Simulation summary

- Ga2Al5Bi7 (R3m), constrained to the Ga2Al5Sb7 lattice: hybrid DFT (HSE06) computed bandgap energy 0.23 eV
- Ba3ZrTi2O9 (Pmm2), +1% (010) biaxial strain: DFT-PBEsol energy difference ΔE with respect to the unstrained lattice 1.915 meV per atom, average in-plane stress (tensile positive) 2.532 GPa
- CaLaRu4Ge4 (P4/mmm): PET-OMat-S (machine-learned potential) atomic volume 18.8 Å³/atom
- Sr2FeAsO6 (I4/m), collinear AFM, moments changing sign from one (001) plane to the next: DFT-PBEsol magnetic moment 0.00 μB/atom
- SrLa4Mg (P4/mmm): MACE-MPA-0 (machine-learned potential) E_form 0.00 eV atom⁻¹
- ordered Mg0.6Hg0.4Se (I-4m2): DFT-PBEsol bulk modulus B0 49 GPa
- ScRhCoGe (F-43m), pressure: 15 GPa: MS-B86bl magnetic moment 0.25 μB/atom
- V5Ru4Ni (P4/mmm): DFT-PBEsol optical reflectance for 589 nm light 65.89 %, refractive index at 589 nm 4.677, optical constant k at λ = 589 nm 4.756, refractive index at 193 nm 0.785, optical constant k at λ = 193 nm 2.662
- YOs2Ge2 (I4/mmm): DFT (LDA) computed bandgap energy 0.00 eV
- Co2RuNi2Al5 (P4mm), -3% [001] uniaxial strain: SevenNet-l3i5 (machine-learned potential) atomic volume 12.2 Å³/atom
- ordered CdSe0.5Te0.5 (P3m1): hybrid DFT (HSE06) computed direct gap Eg,dir 1.056 eV, G_VRH 15.10 GPa, E_VRH 40.62 GPa, single-crystal elastic constant C11 64.97 GPa, single-crystal elastic constant C12 35.62 GPa, single-crystal elastic constant C13 29.62 GPa
- C2H6Zn (P21/c): PBEsol+D3(BJ) computed bandgap energy 4.22 eV
- C6H10S2 (P21/c): rVV10 atomic volume 10.5 Å³/atom
- MgFe2O4 (Imma): DFT (r2SCAN) magnetic moment 0.00 μB/atom; vs observed: MgFe2O4 (spinel, Fd-3m): saturation moment per atom 0.157 μB (extrapolated to 0 K)
- La2YIn3Te6 (C2/m): hybrid DFT (HSE06) (remark: doubtful: it includes the strain energy of another functional's geometry) E_form -1.21 eV atom⁻¹
- VRh3 (Pm-3m), +0.8% biaxial strain in the (001) plane: MS-PBEl (remark: doubtful: the average over energy may be far from the value at the Fermi level itself, and can even change the other way) density of states within about 0.2 eV of the Fermi energy 0.516 states/eV per atom
- Ta2MoO8 (Cmm2): SCAN atomic volume 13.8 Å³/atom
- NaMgYI6 (P312): DFT-PBEsol conduction-band effective mass 0.63 m₀
- MnFe6Co (P4/mmm), +0.75% [001] uniaxial strain: SevenNet-l3i5 (machine-learned potential) atomic volume 11.5 Å³/atom
- Ba2NbMoO6 (Fm-3m), pressure: 10 GPa: DFT-PBEsol (remark: not the ground state) magnetic moment 0.02 μB/atom
- ZrS2O8 (C2/m), on the lattice of PtS2O8: hybrid DFT (HSE06) computed direct gap Eg,dir 5.405 eV, median photon energy of the optical transitions 12.88 eV
- W4Se5Te3 (P3m1), +2% biaxial strain in the (0001) plane: PET-OMat-S+D3(BJ) (machine-learned potential) energy difference ΔE with respect to the unstrained lattice 10.23 meV per atom, average in-plane stress (tensile positive) 3.717 GPa
- α-Mg2C3: DFT-PBEsol conduction-band effective mass 0.45 m₀
- MgAl2SiO6 (R-3): MACE-MPA-0 (machine-learned potential) frequency of the lowest Γ-point optical mode (negative values denote imaginary frequencies) 231.7 1/cm